Computed values

1. NiAg2Cu4 [R3m], (11-20) surface, 4.0 Å film: HSEsol E_vac − E_F 4.35 eV
2. BaPt2In [P63/mmc], (10-10) surface, 12.0 Å film: HSE06 E_vac − E_F 3.38 eV
3. Au2Ga2Sn [P63/mmc, No. 194], (0001) slab, slab thickness = 12.8 Å: r2SCAN E_vac − E_F 4.23 eV
4. V3Ru4Zn [R-3m, No. 166], (11-20) slab, slab thickness = 6.3 Å: WC E_vac − E_F 4.53 eV
5. PdNi2Al3 [P4/mmm, No. 123], (1 1 0) slab, slab thickness = 4.1 Å: PBEsol E_vac − E_F 4.85 eV
6. SrAuP [Immm, No. 71], (1 0 0) slab, slab thickness = 6.4 Å: optB88-vdW E_vac − E_F 3.27 eV
7. ZrNbAlC [P-3m1], (10-10) surface, 8.3 Å film: PBEsol E_vac − E_F 3.94 eV
8. Ti2Pt3Cu3 [R32], (10-10) surface, 6.1 Å film: HSE12s E_vac − E_F 4.46 eV
9. CaCu8As4 [I4/m, No. 87], (1 0 1) slab, slab thickness = 3.6 Å: r2SCAN E_vac − E_F 4.63 eV
10. Fe3Al (triiron aluminide), slab cut parallel to the (10-10) plane, ~9 Å thick ({10-10} of the parent hexagonal lattice): r2SCAN E_vac − E_F 4.61 eV
11. ZrCuGeAs [P4/nmm, No. 129], (1 0 0) slab, slab thickness = 9.2 Å: r2SCAN E_vac − E_F 4.54 eV
12. PdAg5Sn2 [P3m1, No. 156], (11-20) slab, slab thickness = 7.7 Å: PBEsol E_vac − E_F 4.28 eV
13. BaIrPdO6 [P312, No. 149], (11-20) slab, slab thickness = 10.5 Å: BEEF-vdW (remark: doubtful) E_vac − E_F 6.20 eV
14. TiTaAl, slab cut parallel to the (10-10) plane, approximately 8 Å thick: HSE06 E_vac − E_F 3.97 eV
15. Sc2RuCo [P4/mmm, No. 123], (1 1 0) slab, slab thickness = 6.6 Å: r2SCAN E_vac − E_F 4.20 eV
16. MgY3Pd2CuAl2 [Amm2, No. 38], (0 1 0) slab, slab thickness = 6.2 Å: r2SCAN E_vac − E_F 2.87 eV
17. RhPdBi4 [P4/mmm, No. 123], (1 0 1) slab, slab thickness = 15.4 Å: LDA E_vac − E_F 4.24 eV
18. Ti2InGa [P4/mmm, No. 123], (1 1 0) slab, slab thickness = 6.1 Å: PBEsol E_vac − E_F 4.17 eV
19. Sr2Cu [C2/m, No. 12], (0 1 0) slab, slab thickness = 8.6 Å: r2SCAN+D3(BJ)-ATM E_vac − E_F 2.71 eV
20. V2Sn2S3Se5 [Cm, No. 8], freestanding sheet, 1 ML: LDA (remark: doubtful) E_vac − E_F 5.80 eV
21. VGa2Al8 [P-1, No. 2], (0 0 1) slab, slab thickness = 20.8 Å: PBEsol E_vac − E_F 4.34 eV
22. Ta3Au2 [I4/mmm], (001) surface, 7.6 Å film: r2SCAN+SOC E_vac − E_F 4.92 eV
23. MgTi2Nb [P4/mmm], (110) surface, 9.3 Å film: PBEsol E_vac − E_F 4.30 eV
24. tetragonal yttrium dicarbide, (0 0 1) slab, slab thickness = 12.3 Å: PBEsol E_vac − E_F 4.43 eV